Simulation summary

We ran HSE06 hybrid DFT on a neutral F interstitial in TiMo3Te8 [Pmm2] (24-atom cell) and found that its electronic density of states near the Fermi level (within about 0.4 eV) is 0.217 states/eV per atom.

When monoclinic Mg₁₃Co [C2/m] is calculated with HSE06 hybrid DFT, the electronic density of states near the Fermi level (within about 0.4 eV) is 0.319 states/eV per atom.